Computed values

- Al1 Cu2 S1 Se2 [Cc, No. 9]: r²SCAN occupied S 3p band centre relative to E_F -3.84 eV
- P1 S2 Sb1 Y4 [P2/m, No. 10]: r²SCAN occupied P 3p band centre relative to E_F -3.30 eV, electron occupation of the 3p subshell per sulfur atom 4.7, occupied S 3p band centre relative to E_F -5.16 eV
- As2 La6 Si1 Te3 [C2/m, No. 12]: r2SCAN+rVV10 occupied Te 5p band centre relative to E_F -3.55 eV
- As2 Au1 Gd1 [Pnma, No. 62]: r²SCAN occupied As 4s band centre relative to E_F -10.97 eV, electron occupation of the 4p subshell per arsenic atom 3.6, occupied As 4p band centre relative to E_F -3.12 eV
- neptunium diantimonide [Cmce, No. 64]: r2SCAN+rVV10 occupied Sb 5p band centre relative to E_F -2.51 eV
- In4 S2 Se3 [C2/m, No. 12]: r2SCAN+rVV10 occupied S 3p band centre relative to E_F -3.68 eV
- neptunium antimonide [P4/mmm, No. 123]: r2SCAN+rVV10 occupied Sb 5p band centre relative to E_F -2.89 eV
- Cl8 In3 K2 [C2/m, No. 12]: r2SCAN+rVV10 occupied Cl 3p band centre relative to E_F -4.02 eV
- Cu2 In1 S3 [Cc, No. 9]: r²SCAN occupied S 3p band centre relative to E_F -3.66 eV
- Ag1 Bi2 S5 Sn1 [Cmc2_1, No. 36]: r2SCAN+rVV10 occupied Sn 5s band centre relative to E_F -6.82 eV, electron occupation of the 5p subshell per tin atom 1.9, electron occupation of the 3p subshell per sulfur atom 4.7, occupied S 3p band centre relative to E_F -3.32 eV
- Cr4 Ge1 Te8 [F-43m, No. 216]: r2SCAN+rVV10 occupied Te 5s band centre relative to E_F -11.19 eV, electron occupation of the 5p subshell per tellurium atom 4.4, occupied Te 5p band centre relative to E_F -2.75 eV
- Se3 Sn1 Te2 Y6 [C2/m, No. 12]: r2SCAN+rVV10 occupied Te 5s band centre relative to E_F -12.68 eV, electron occupation of the 5p subshell per tellurium atom 4.5, occupied Te 5p band centre relative to E_F -4.27 eV, electron occupation of the 4p subshell per selenium atom 4.6, occupied Se 4p band centre relative to E_F -5.19 eV
- Am2 Cl8 Rb1 [C2/m, No. 12]: r2SCAN+rVV10 occupied Cl 3p band centre relative to E_F -2.06 eV
- Ra2Ag5AmS6 [C2/m]: r²SCAN occupied S 3p band centre relative to E_F -2.78 eV
- Bi1 Sb1 Te1 [Pnma, No. 62]: r2SCAN+rVV10 occupied Sb 5p band centre relative to E_F -2.75 eV, electron occupation of the 5s subshell per tellurium atom 1.9, occupied Te 5s band centre relative to E_F -11.11 eV, electron occupation of the 5p subshell per tellurium atom 4.3, occupied Te 5p band centre relative to E_F -2.63 eV
- Ba2InSbAs [P21/m]: r2SCAN+rVV10 occupied As 4p band centre relative to E_F -1.70 eV
- NaCl-type neptunium monotelluride: r2SCAN+rVV10 occupied Te 5p band centre relative to E_F -4.13 eV
- Cu2 Ge1 Se1 Te2 [Imm2, No. 44]: r2SCAN+rVV10 occupied Te 5s band centre relative to E_F -11.81 eV, electron occupation of the 5p subshell per tellurium atom 4.5, occupied Te 5p band centre relative to E_F -3.34 eV, electron occupation of the 4p subshell per selenium atom 4.5, occupied Se 4p band centre relative to E_F -4.17 eV
- As1 P5 Y7 [Cmcm, No. 63]: r²SCAN occupied P 3p band centre relative to E_F -3.06 eV
- Ge1 La2 Ni4 P3 [P-4m2, No. 115]: r²SCAN occupied Ge 4s band centre relative to E_F -8.85 eV, electron occupation of the 4p subshell per germanium atom 2.8, occupied Ge 4p band centre relative to E_F -3.78 eV, electron occupation of the 3p subshell per phosphorus atom 3.8, occupied P 3p band centre relative to E_F -4.20 eV
- Ba1 Np2 S4 [Cmcm, No. 63]: r2SCAN+rVV10 occupied S 3p band centre relative to E_F -3.34 eV
- CsFeScSe3 [Cmcm]: r2SCAN+rVV10 occupied Se 4p band centre relative to E_F -3.33 eV
- Bi5 Ga1 Pd4 [C2/m, No. 12]: r²SCAN occupied Bi 6s band centre relative to E_F -10.92 eV, electron occupation of the 6p subshell per bismuth atom 3.1, occupied Bi 6p band centre relative to E_F -3.00 eV
- La6CS5 [C2/m]: r²SCAN occupied S 3p band centre relative to E_F -4.46 eV